Ag$_{8}$Ge (No. 139) by r2SCAN (remark: doubtful) => N(E) within ~0.2 eV of E$_{F}$ 0.241 states/eV per atom
ordered Zr$_{0.5}$Ti$_{0.5}$FeIrIn (No. 115), on the lattice of ZrTiFe2Ir2Al2 by r2SCAN => N(E) within ~0.2 eV of E$_{F}$ 0.163 states/eV per atom
PtAg (No. 166), +1% biaxial strain in the (0001) plane by PBEsol => N(E) within ~0.2 eV of E$_{F}$ 0.760 states/eV per atom, average Fermi velocity 4.757 10⁵ m/s, E$_{strain}$ 3.264 meV per atom, half-trace of the in-plane stress tensor (compression negative) 3.275 GPa
Co$_{2}$Cu$_{2}$NiAg (No. 38) by PBEsol => N(E) within ~0.2 eV of E$_{F}$ 1.233 states/eV per atom, spin polarization near the Fermi level -72.43 %, largest local spin magnetic moment μ$_{spin}$ 1.710 Bohr magnetons
Co$_{3}$CuAl$_{4}$ (No. 123), +2.4% uniaxial strain along [100] by PBEsol => N(E) within ~0.2 eV of E$_{F}$ 0.446 states/eV per atom, E$_{strain}$ 4.051 meV per atom, uniaxial stress (tension positive) 4.130 GPa
W$_{7}$Ni (No. 139), on the lattice of Ta7Ni by r2SCAN (remark: doubtful: the average over energy may be far from the value at the Fermi level itself, and can even change the other way) => N(E) within ~0.2 eV of E$_{F}$ 0.783 states/eV per atom
HfZr2STe5 (Cm), +1% biaxial strain in the (001) plane by rev-vdW-DF2 => N(E) within ~0.2 eV of E$_{F}$ 0.257 states/eV per atom, E$_{strain}$ 0.915 meV per atom, half-trace of the in-plane stress tensor (compression negative) 0.506 GPa
Zr2OsSi2 (C2/m) by r2SCAN => N(E) within ~0.2 eV of E$_{F}$ 0.386 states/eV per atom, Hill-averaged shear modulus G$_{H}$ 103.3 GPa, E$_{VRH}$ 259.4 GPa, Poisson's ratio (Voigt–Reuss–Hill average) 0.256, longitudinal acoustic velocity (polycrystalline average) 6.137 km/s, S-wave velocity of the polycrystalline material 3.517 km/s
Zr$_{2}$NiGeSi (No. 12) by HSE06 => N(E) within ~0.2 eV of E$_{F}$ 0.415 states/eV per atom
Mo2RhAl (P4/mmm) by r2SCAN => N(E) within ~0.2 eV of E$_{F}$ 0.561 states/eV per atom, average Fermi velocity 2.945 10⁵ m/s, Hill-averaged shear modulus G$_{H}$ 100.1 GPa, E$_{VRH}$ 262.2 GPa, second-order elastic constant C$_{11}$ 462.4 GPa, second-order elastic constant C$_{12}$ 66.82 GPa
Mg2NiCd (Fm-3m) by HSE06 => N(E) within ~0.2 eV of E$_{F}$ 0.305 states/eV per atom, average Fermi velocity 11.15 10⁵ m/s, Hill-averaged shear modulus G$_{H}$ 25.69 GPa, E$_{VRH}$ 68.50 GPa, second-order elastic constant C$_{11}$ 80.49 GPa, second-order elastic constant C$_{12}$ 62.56 GPa
MoP (No. 187), -2% biaxial strain in the (11-20) plane by MS1 => N(E) within ~0.2 eV of E$_{F}$ 0.381 states/eV per atom, average Fermi velocity 6.308 10⁵ m/s, E$_{strain}$ 17.88 meV per atom, half-trace of the in-plane stress tensor (compression negative) -9.886 GPa
YNiO$_{2}$ (No. 123), on the lattice of LaNiO2 by r2SCAN => N(E) within ~0.2 eV of E$_{F}$ 0.133 states/eV per atom, spin polarization near the Fermi level 52.43 %
UPtGa$_{5}$ (No. 123) by optB88-vdW (remark: not the ground state) => N(E) within ~0.2 eV of E$_{F}$ 0.886 states/eV per atom, spin polarization near the Fermi level 58.52 %
TaCu5 (P4/mmm) by rev-vdW-DF2 => N(E) within ~0.2 eV of E$_{F}$ 0.494 states/eV per atom
NbWRuCo$_{5}$ (No. 25) by r2SCAN (remark: doubtful: the average over energy may be far from the value at the Fermi level itself, and can even change the other way) => N(E) within ~0.2 eV of E$_{F}$ 0.737 states/eV per atom